Within r²SCAN, CoFeMn8Pt6 [Fmmm, orthorhombic] (remark: not the ground state) is found to have a net magnetic moment μ of 2.36 Bohr magnetons per atom.
Within HISS, the (11-20) surface of Mn2Fe2Co [R3m] (3.6 Å film) is found to have a net magnetic moment μ of 3.13 Bohr magnetons per atom.
A (001)-oriented surface of B3FeMn [Cmcm, orthorhombic] (7.4 Å slab) was studied in GGA-PBEsol, where its net magnetic moment μ equals 0.61 Bohr magnetons per atom.
Within BEEF-vdW, a (11-20)-oriented surface of CoIr3 [R-3m, rhombohedral] (8.0 Å slab) is found to have a net magnetic moment μ of 0.46 Bohr magnetons per atom.
A (10-10)-cut slab of CuTe2Ti6 (film thickness ~12 Å, plane indexed on the ordered lattice, Hf replacing the outermost Ti atoms) was studied in mBEEF, where its net magnetic moment μ equals 0.25 Bohr magnetons per atom.
The (110) surface of VPdAu [I4mm] (3.9 Å film) was studied in PBEsol+SOC (remark: doubtful), where its net magnetic moment μ equals 0.47 Bohr magnetons per atom.
Ag3Al3Co [R3m, rhombohedral] was studied in GGA-PBEsol, where its net magnetic moment μ equals 0.12 Bohr magnetons per atom.
Within vdW-DF-cx, IrMn2O4 [Cmmm, orthorhombic] is found to have a net magnetic moment μ of 1.26 Bohr magnetons per atom.
A (100)-oriented surface of Ge2MnPdSr [I-4m2, tetragonal] (8.5 Å slab) was studied in HISS, where its net magnetic moment μ equals 0.69 Bohr magnetons per atom.
Within HSE, a (110)-oriented surface of IrMnNbRu [F-43m, cubic] (8.7 Å slab) is found to have a net magnetic moment μ of 1.10 Bohr magnetons per atom.
A (100)-oriented surface of MnNi3 [I4/mmm, tetragonal] (5.3 Å slab) was studied in HSE, where its net magnetic moment μ equals 1.67 Bohr magnetons per atom.
Within GGA-PBEsol, the (100) surface of WCrB2 [I41md] (7.5 Å film) is found to have a net magnetic moment μ of 0.13 Bohr magnetons per atom.